Computed values

half-Heusler HfPtGe in #216 by PBE => crystallographic density Dx 12.55 g/cm³, cohesion energy 6.18 eV atom⁻¹
RbMn2Be2As3 in #99 by r²SCAN+rVV10 => crystallographic density Dx 4.57 g/cm³, cohesion energy 3.51 eV atom⁻¹
Mo2ZnN in #194 by PBE => crystallographic density Dx 8.83 g/cm³, E_hull (compound itself excluded from the hull) 112 meV/atom, cohesion energy 4.85 eV atom⁻¹, electronic DOS g(EF) 0.40 per eV per atom
EuIrGa3 in #107 by r²SCAN => crystallographic density Dx 9.38 g/cm³, cohesion energy 4.19 eV atom⁻¹, electronic DOS g(EF) 0.60 per eV per atom
SrPdF6 in #166 by r²SCAN+rVV10 => crystallographic density Dx 4.99 g/cm³, cohesion energy 4.07 eV atom⁻¹
lithium boron nitride in #141 by r²SCAN => crystallographic density Dx 1.79 g/cm³, E_hull (compound itself excluded from the hull) -200 meV/atom, cohesion energy 4.37 eV atom⁻¹; vs lab value: Li3BN2 (α, tetragonal, P42212): density = 1.747 g/cm³ (calculated from X-ray cell)
NaAuCO3 in #140 by r²SCAN => crystallographic density Dx 2.82 g/cm³, cohesion energy 4.70 eV atom⁻¹
BaSiB2O6 in #14 by r²SCAN => crystallographic density Dx 4.14 g/cm³, cohesion energy 6.49 eV atom⁻¹
Cr3Co3GeAs2 in #189 by PBE => crystallographic density Dx 7.88 g/cm³, E_hull (compound itself excluded from the hull) 14 meV/atom, cohesion energy 4.28 eV atom⁻¹
Li2AgGeO4 in #129 by r²SCAN => crystallographic density Dx 4.39 g/cm³, E_hull (compound itself excluded from the hull) 158 meV/atom, cohesion energy 4.14 eV atom⁻¹, electronic DOS g(EF) 0.05 per eV per atom
Na2BaSnTe4 in #121 by r²SCAN => crystallographic density Dx 4.92 g/cm³, cohesion energy 3.13 eV atom⁻¹
Zr6VSiC2 in #225 by PBE => crystallographic density Dx 5.89 g/cm³, E_hull (compound itself excluded from the hull) 277 meV/atom, cohesion energy 6.64 eV atom⁻¹, electronic DOS g(EF) 0.47 per eV per atom
NaPt2AlO6 in #63 by r²SCAN+rVV10 => crystallographic density Dx 6.93 g/cm³, E_hull (compound itself excluded from the hull) 35 meV/atom, cohesion energy 4.94 eV atom⁻¹
NaB3O5 in Fdd2 by PBE => crystallographic density Dx 1.79 g/cm³, cohesion energy 6.24 eV atom⁻¹; vs lab value: (Na2O)0.25(B2O3)0.75 (alloy, amorphous): density = 2.266 g/cm³ (annealed glass, batch composition, Archimedes in kerosene)
CsBaZn2Sb4 in #99 by r²SCAN+rVV10 => crystallographic density Dx 5.75 g/cm³, E_hull (compound itself excluded from the hull) 46 meV/atom, cohesion energy 2.73 eV atom⁻¹, electronic DOS g(EF) 0.30 per eV per atom
GeW3O8 in #156 by r²SCAN => crystallographic density Dx 9.95 g/cm³, E_hull (compound itself excluded from the hull) 109 meV/atom, cohesion energy 6.20 eV atom⁻¹
LiTiVO4 in #74 by r²SCAN+U => crystallographic density Dx 3.83 g/cm³, E_hull (compound itself excluded from the hull) -5 meV/atom
Gd3AlO6 in Cmc21 by r²SCAN => crystallographic density Dx 7.24 g/cm³, E_hull (compound itself excluded from the hull) 12 meV/atom, cohesion energy 6.91 eV atom⁻¹
Li2Al in #63 by PBE => crystallographic density Dx 1.38 g/cm³, E_hull (compound itself excluded from the hull) -2 meV/atom, cohesion energy 2.39 eV atom⁻¹, electronic DOS g(EF) 0.26 per eV per atom
KLuHf2O6 in #12 by r²SCAN+rVV10 => crystallographic density Dx 6.91 g/cm³, cohesion energy 7.10 eV atom⁻¹
LuAsSe in P4/nmm by r²SCAN => crystallographic density Dx 8.63 g/cm³, E_hull (compound itself excluded from the hull) 25 meV/atom, cohesion energy 4.76 eV atom⁻¹, electronic DOS g(EF) 0.13 per eV per atom
NH6B in #31 by PBE => crystallographic density Dx 0.70 g/cm³, E_hull (compound itself excluded from the hull) 32 meV/atom, cohesion energy 3.42 eV atom⁻¹; vs lab value: density = 0.7799 g/cm³ (orthorhombic (low-temperature), 200 K, from measured cell)
Ba2Mn2SnAs4 in #72 by r²SCAN => crystallographic density Dx 5.53 g/cm³, E_hull (compound itself excluded from the hull) 57 meV/atom, cohesion energy 3.65 eV atom⁻¹
IrBi2 in #14 by r²SCAN => crystallographic density Dx 13.13 g/cm³, E_hull (compound itself excluded from the hull) 57 meV/atom, cohesion energy 3.90 eV atom⁻¹, electronic DOS g(EF) 0.54 per eV per atom